With ωB97X-D3(BJ), we obtain for the pre-reaction complex of the gas-phase ligand exchange Ni(CH3)Cl + Al(CH3)3 → Ni(CH3)2 + Al(CH3)2Cl (triplet) a scissile Ni–Cl bond distance of 2.15 angstrom, a MBO of the Ni–Cl bond that breaks in the reaction of 0.99, a scissile Al–C bond distance of 2.07 angstrom, a MBO of the Al–C bond that breaks in the reaction of 0.68, a r_Ni–C (bond formed during the reaction) of 2.25 angstrom and a Ni-C MBO (bond formed on reaction) of 0.46.
With r2SCAN, we obtain for an O atom (bonded to 3 Ga; to 1 In and 2 Ga without the defect; 3.00 Å from the defect) at an O vacancy (charge 0; the missing O was bonded to 3 Ga; nearest metals Ga at 1.5 Å, Ga at 1.5 Å, Ga at 2.4 Å, Ga at 3.0 Å and Ga at 3.0 Å) in a-In-Ga-O (cation ratio In:Ga = 1:2) (remark: such values missed their lab check; a learned potential made the glass) a NQCC C_Q for ¹⁷O of -5.40 MHz and a η (EFG) of 0.73.